We ran DD-RSH-CAM on Ca replacing Ge (Ca_Ge) in zinc-blende GeSi (space group F-43m) (remark: not converged with the cell's size; a charge may not be stable) and found that its transition level ε(+1/0) measured from the VBM is 0.12 eV and its transition level ε(+1/0) measured down from the CBM is 0.89 eV. We ran HSE06 hybrid DFT on V_Ge near the SiO2/Si0.75Ge0.25(110) interface with Si0.75Ge0.25 coherently strained to Si (4.6 Å into the Si0.75Ge0.25 from interface 2, at a site bonded to 4 Si, Fermi level at the VBM of Si0.75Ge0.25, against Ge) (remark: one site in one model; a nearby site is lower; a lower state of another sort isn't counted; includes a wider rearrangement of the stack; the carrier is trapped on other atoms nearby; its rebonding leaves an atom further out short of a bond; not checked against measurements) and found that its formation energy (q = -1) is 5.45 eV. When an O vacancy holding one H (charge +1) in amorphous In-Ga-Zn-O (In:Ga:Zn = 1:1:2) is calculated with r2SCAN meta-GGA (remark: not checked against measurements; a learned potential made the glass; with the core hole its sign may differ; some sites include a lasting rearrangement of the glass), the O 1s initial-state core-level shift, 1σ across 24 sites, per-site mean over O within 4 Å of the defect, relative to the same atoms without the defect is 0.08 eV. We ran harmonic transition-state theory on RPBE//rev-vdW-DF2 on the elementary step SiH2I2(ads) → SiHI2(ads) + H(ads) on CH2CHCH2-precovered (2.9 nm⁻²) δ-Ni2Si(100) with Ni termination, indexed in the b < a < c setting (A = 1.05 nm²) (remark: the layer rearranges into a higher form than its reference, and a lower one may exist) and found that its log10(k_rev/s⁻¹) at 300 °C, per site at unit coverages is 13.1 and its decadic logarithm of the reactive sticking coefficient at 300 °C in the absence of blocking by the layer is -5.9. When an O atom (bonded to 2 Ga and 1 Zn; 3.84 Å from the defect) at an O vacancy (charge +2; the missing O was bonded to 2 Ga and 1 Zn; nearest metals Ga at 1.9 Å, Zn at 2.6 Å, Ga at 2.6 Å, Ga at 3.3 Å and Zn at 3.4 Å) in amorphous In-Ga-Zn-O (In:Ga:Zn = 1:3:2) is calculated with r2SCAN meta-GGA (remark: such values missed their lab check; a learned potential made the glass; the sign means little, as η is near 1), the NQCC C_Q for ¹⁷O is -3.95 MHz and the quadrupole asymmetry parameter η is 0.91. When a surface Zr atom (bonded to 6 O, and to F of the adsorbate; 1.5 Å below the adsorbate-free surface's top heavy atom; one of 2 alike) beside intact adsorbed WF6 on ZrO2(-111) (monoclinic, hydroxylated, bridging OH at 4.5 nm⁻²) (θ = 0.75 nm⁻²) is calculated with PBEsol ΔSCF on r2SCAN+rVV10 geometries (remark: its lab check passed, but had no case like this; its calibration, in a metal, may not carry over; a bond of the surface opens; less sure for a transition metal in a compound), the EB(Zr 3d5/2) (adsorbate-free surface E_vac = 0, calibrated to one experimental line) is 185.99 eV. When the reaction Ru(Me-amd)2(CO)2* + O* → Ru(CH3NC(CH3)NCH2)(Me-amd)(CO)2* + OH* on Ru(0001) (Me-amd: N,N'-dimethylacetamidinate) is calculated with r2SCAN+rVV10//rev-vdW-DF2 (remark: the same calculation in rev-vdW-DF2 missed its lab check; the barrier may be far too high, as the path may not begin at the reactant's lowest pose), the activation barrier with respect to the separately adsorbed reactants is 1.42 eV. We ran r2SCAN+rVV10 on rutile TiO2 codoped with 1 Sr_Ti and 2 Ta_Ti per 16 f.u. (most stable configuration found, cell and ions fully relaxed, P1 symmetry, ideal rutile axes (a ≤ b)) (remark: not checked against measurements; the rutile cell can't hold a distortion that may lower it; the cell is polar, so this may be a frozen ferroelectric's response; undoped rutile TiO2 comes out much too soft; includes local shifts around the defects) and found that its ionic polarization calculated from formal charges is 12.0 μC/cm². When Co(acac) adsorbed on Co/Si-terminated CoSi2(110) (acac: acetylacetonate) is calculated with rev-vdW-DF2, the shortest Co-Si distance (adsorbate Co, surface Si) is 2.29 angstrom, the shortest Co(adsorbate)–Co(surface) bond length is 2.58 angstrom, the shortest O-Co distance (adsorbate O, surface Co) is 1.99 angstrom, the shortest C-Si distance (adsorbate C, surface Si) is 1.98 angstrom, the shortest O-Si distance (adsorbate O, surface Si) is 1.69 angstrom and the maximum C–C bond distance in the adsorbate is 1.52 angstrom. When an isolated 4.71 nm thick (010) slab of Si2Zr (space group Cmcm) (31 atomic layers thick, Si surface and Zr subsurface layers 2.14 Å apart on each side before relaxation, [001] transport at 300 K, resolved by projection onto atom-centered spheres) is calculated with r2SCAN meta-GGA, the layer-resolved ballistic conductance fraction (layer 7 from the top, Zr plane) is 4.3 %, the layer-resolved ballistic conductance fraction (layer 8 from the top, Si plane) is 0.8 %, the layer-resolved ballistic conductance fraction (layer 9 from the top, Si plane) is 0.8 %, the layer-resolved ballistic conductance fraction (layer 10 from the top, Zr plane) is 4.8 %, the layer-resolved ballistic conductance fraction (layer 11 from the top, Si plane) is 2.0 % and the layer-resolved ballistic conductance fraction (layer 12 from the top, Zr plane) is 5.0 %. We ran r2SCAN meta-GGA on a Sn–H defect pair (Sn_Ga–H_i) in AsGa (charge 0, atom: Sn with 1 H at 1.83 Å and 4 As at 2.59 to 2.83 Å, part of the defect) and found that its Sn Bader charge q (ground state) is 0.99 e. When the gas-phase protolysis SiH2I2 + H2O2 → SiH2IOOH + HI is calculated with ωB97X-D3(BJ), the activation entropy at 298 K and 1 bar relative to the separated reactants on the singlet surface is -163.9 J/(mol K) and the ZPE correction to the singlet barrier height measured from the isolated reactants is -3.8 kJ mol⁻¹.